DFT results

| crystal | symmetry | case | functional | remark | result |
|---|---|---|---|---|---|
| PdNi$_{2}$In | P4/mmm | - | r2SCAN meta-GGA | - | longitudinal sound velocity v$_{l}$ (polycrystalline) 5.021 km s⁻¹; isotropic aggregate V$_{S}$ 2.564 km s⁻¹; θ$_{D}$ from the mean sound velocity 355.8 K |
| Sr$_{4}$N$_{2}$HBr | R$\bar{3}$m | - | LAK | - | electron band mass 0.82 m_0 |
| Ga$_{2}$Al$_{4}$N$_{3}$P$_{3}$ | Cm | ε$_{biax}$ = -1% in the (100) plane | r2SCAN meta-GGA | - | calculated lowest direct band-gap energy E$_{dir}$ 0.717 eV |
| TaMnP | Pnma | - | DFT (PBE) | - | formation energy per atom -0.78 eV per atom |
| ordered Si$_{0.5}$Ge$_{0.375}$Sn$_{0.125}$ | Cmm2 | - | TASK | - | strong-absorption onset (α = 10 μm⁻¹) 2.391 eV; reflectance at 589 nm 36.54 %; n(589 nm) 4.047; n(193 nm) 1.195; absorption index k at 193 nm 2.777 |
| SrHOCl | P6$_{3}$mc | ε$_{biax}$ = +2.25% in the (11$\bar{2}$0) plane | HSE06+BSE | - | ground-state direct-exciton binding energy 0.825 eV; lowest bright exciton energy 5.585 eV; index of refraction at 589 nm (excitons included) 1.759 |
| NbMoC2 | P-6 | - | HSE06 hybrid DFT | - | calculated band gap E$_{g}$ 0.00 eV |
| Mn$_{2}$Ge | P6$_{3}$/mmc | opposite spins on successive (11$\bar{2}$0) layers | r2SCAN meta-GGA | doubtful: it includes the strain energy of another functional's geometry | energy referenced to the solution from a ferromagnetic initial guess 35.29 meV per Mn atom |